Simulation summary

Q: What does harmonic transition-state theory on RPBE//rev-vdW-DF2 give for the conversion of adsorbed Ir(CH2CHCH2)3 and adsorbed hydrogen into adsorbed Ir(CH2CHCH2)2 and adsorbed CH3CHCH2 on Ir(100) (remark: only an estimate, as no saddle converged)?
A: The log10 of the forward rate coefficient in s⁻¹ per surface site at 200 °C, for unit coverages of the reactants is 9.5, the log10 of the forward rate coefficient in s⁻¹ per surface site at 300 °C, for unit coverages of the reactants is 10.1, the log10 of the forward rate coefficient in s⁻¹ per surface site at 400 °C, for unit coverages of the reactants is 10.5 and the base-10 logarithm of the per-site reverse rate constant in s⁻¹ at 300 °C and unit coverages is -14.1.

Q: What does harmonic transition-state theory on rev-vdW-DF2 give for HCOOH* → HCOO* + H* on Mo(321) precovered with 3.6 N(CH3)2/nm² (in-plane cell area 1.11 nm²) (remark: this method missed its lab check on clean surfaces' barriers)?
A: The log10 of the forward rate coefficient in s⁻¹ at 200 °C is 9.8, the log10 of the forward rate coefficient in s⁻¹ at 300 °C is 10.5, the log10 of the forward rate coefficient in s⁻¹ at 400 °C is 10.9 and the base-10 logarithm of the per-site reverse rate constant in s⁻¹ at 300 °C and unit coverages is -2.8.

Q: What does harmonic transition-state theory on optB88-vdW//rev-vdW-DF2 give for the Ru(acac)2* + O* → Ru(acac)* + CH3C(O)2CHC(CH3)O* step on ruthenium (10-11) (acac: acetylacetonate) (remark: the same calculation in rev-vdW-DF2 missed its lab check on barriers; the path may rise further; a much lower path may exist; only an estimate, as no saddle converged)?
A: The log10 of the forward rate coefficient in s⁻¹ per surface site at 200 °C, for unit coverages of the reactants is -11.3, the log10 of the forward rate coefficient in s⁻¹ per surface site at 300 °C, for unit coverages of the reactants is -7.1 and the log10 of the forward rate coefficient in s⁻¹ per surface site at 400 °C, for unit coverages of the reactants is -4.2.

Q: What does harmonic transition-state theory on r2SCAN+rVV10//rev-vdW-DF2 give for the reaction RhCp(CO)2* → Rh(cyclo[CCHCHCHCH])(CO)2* + H* on Rh(211) precovered with 7.9 NH per nm² (in-plane cell area 1.78 nm²) (remark: the same calculation in rev-vdW-DF2 missed its lab check on clean surfaces' barriers; an adsorbate's ring lies on the surface, and has nearly left its metal; the barrier may be too low, as DFT didn't follow the whole path; DFT didn't follow the whole path; the saddle is mainly another motion than the bond's breaking; the slab's lower magnetic state isn't used; may be too fast, as any rise to the separated fragments isn't counted)?
A: The log10 of the forward rate coefficient in s⁻¹ at 200 °C is 1.1, the log10 of the forward rate coefficient in s⁻¹ at 300 °C is 3.1 and the log10 of the forward rate coefficient in s⁻¹ at 400 °C is 4.5.